Calculated properties

InPS4 (space group No. 82) by r2SCAN => mean atoms-in-molecules (AIM) charge on In 1.35 e, mean atoms-in-molecules (AIM) charge on P 1.57 e, mean atoms-in-molecules (AIM) charge on S -0.73 e